formula & space group & system & theory & remark & result \\
\hline
monoclinic SnSi$_5$C$_6$ & Cm, #8 & biaxial ε$_∥$ = -1.2%, (001) plane & MACE-MPA-0 (machine-learned potential) & - & E$_{strain}$ 4.083 meV/atom; mean in-plane stress (negative in compression) -4.828 GPa \\
monoclinic ZrTi$_3$Si$_4$ & Pm, #6 & +0.75% shear, axes [001] and [010] & PET-OMat-S (machine-learned potential) & - & E$_{strain}$ 0.381 meV/atom; τ$_{shear}$ 1.034 GPa \\
orthorhombic HfZr$_2$TiO$_8$ & Cmm2, #35 & biaxial ε$_∥$ = +2.4%, (001) plane & DFT-PBE & - & E$_{strain}$ 13.35 meV/atom; mean in-plane stress (negative in compression) 7.188 GPa \\
rhombohedral InSc$_3$O$_6$ & R3, #146 & biaxial ε$_∥$ = -1%, (0001) plane & PET-OMAD-S+D3(BJ) (machine-learned potential) & - & E$_{strain}$ 2.483 meV/atom; mean in-plane stress (negative in compression) -3.418 GPa \\
C15 LaIr$_2$ & - & +1.2% axial strain in the [110] direction & SevenNet-l3i5 (machine-learned potential) & - & E$_{strain}$ 1.191 meV/atom; axial stress under uniaxial loading (tensile positive) 1.630 GPa \\
SnSb2S2Te2 & R3m & -2.4% biaxial strain in the (0001) plane & rev-vdW-DF2 & - & E$_{strain}$ 8.137 meV/atom; mean in-plane stress (negative in compression) -1.954 GPa \\
tetragonal Fe$_2$Si$_3$ & P$\bar{4}$c2, #116 & +1.5% [100] uniaxial strain, lateral dimensions fixed & PET-OMAD-S (machine-learned potential) & doubtful & E$_{strain}$ 1.547 meV/atom; axial stress under uniaxial loading (tensile positive) 4.332 GPa \\
trigonal Al$_3$P$_2$As & P3m1, #156 & biaxial ε$_∥$ = -0.8%, (0001) plane & DFT-r2SCAN & - & E$_{strain}$ 1.669 meV/atom; mean in-plane stress (negative in compression) -1.572 GPa \\
orthorhombic zirconium orthogermanate & Pmn2$_1$, #31 & biaxial ε$_∥$ = +3%, (100) plane & rigid-ion Morse (force field) & - & E$_{strain}$ 27.83 meV/atom; mean in-plane stress (negative in compression) 12.74 GPa \\
monoclinic AlGaB$_4$N$_6$ & Pm, #6 & biaxial ε$_∥$ = -3%, (001) plane & CHGNet 0.3.0 (machine-learned potential) & - & E$_{strain}$ 20.58 meV/atom; mean in-plane stress (negative in compression) -14.29 GPa \\
LaScAl2O6 & Imm2 & +1.5% uniaxial strain along [001], other dimensions held & DFT-r2SCAN & - & E$_{strain}$ 2.742 meV/atom; axial stress under uniaxial loading (tensile positive) 6.060 GPa \\
monoclinic Sc$_3$CoBC$_3$ & Cm, #8 & -0.75% axial strain in the [100] direction & PET-OMat-S (machine-learned potential) & - & E$_{strain}$ 0.562 meV/atom; axial stress under uniaxial loading (tensile positive) -2.023 GPa \\